Computed values

DFT (r2SCAN) gives L1₂-ordered Pt3Ag an E_f of 0.00 eV atom⁻¹.

hybrid DFT (HSE06) predicts that Sc3As2S in P-3m1 (remark: doubtful: it includes the strain energy of another functional's geometry) has an E_f of -1.77 eV atom⁻¹.